MgZr₄Cu (space group No. 123)
functional: LDA (VWN)
average DOS within approximately ±0.2 eV of the Fermi level: 0.801 states/eV per atom

Mn₂SiMoC₄ (space group No. 156)
functional: mBEEF
average DOS within approximately ±0.2 eV of the Fermi level: 0.268 states/eV per atom
spin polarization near EF: 55.92 %
maximum local spin moment: 3.126 μB